Simulation summary

Compound & System & Functional & Remark & Result \\
\hline
the reactant complex of the gas-phase ligand exchange Rh(CH2CHCH2)(CO)2 + Si2H6 → RhH(CO)2 + CH2CHCH2SiH2SiH3 & singlet & PW6B95-D3(BJ)//ωB97X-D3(BJ) & not checked against measurements & enthalpy at 298 K relative to the separated reactants -42.8 kJ/mol \\
C-type yttria & Ge_{Y}, charge +1, on the Y site with 6 O at 2.25 to 2.33 Å, atom: Y with 6 O at 2.21 to 2.54 Å, 4.0 Å from the defect & r2SCAN ΔSCF & such values missed their lab check, which had only other elements & core-level Y 3d binding-energy shift (relative to the same site in the perfect crystal) 0.56 eV; core-level Y 3d binding-energy shift (relative to the mean over Y's sites in the perfect crystal) 0.54 eV; initial-state part of the Y 3d shift (relative to the same site in the perfect crystal) 0.59 eV; final-state (screening) part of the Y 3d shift (relative to the same site in the perfect crystal) -0.03 eV \\
Nb in place of Ga at the 180° domain wall on (21-30) in wurtzite GaN & an IDB* with a kink every 2½ cells, whose step moves those kinks, charge +2, one defect per 87 Å² of wall & LDA on r2SCAN+rVV10 geometries & not checked against measurements; uncorrected for its images' field, which can attract the wall & barrier for the wall to step through the defect (easier direction) 0.657 eV; barrier for the wall to step through the defect (harder direction) 0.661 eV; highest overall climb for the wall to pass the defect (easier direction) 1.350 eV; highest overall climb for the wall to pass the defect (harder direction) 1.350 eV \\
a free-standing (110) film of 8 cation layers cut from monoclinic (P21/c) HfO2 & with 3 H2O taken up on each face per 38 Å² cell & one-shot HSE06 on r2SCAN+rVV10 orbitals and geometries & not checked against measurements & energy relative to the bulk monoclinic (P21/c) phase and free H2O at 0 K -63.8 meV per cation \\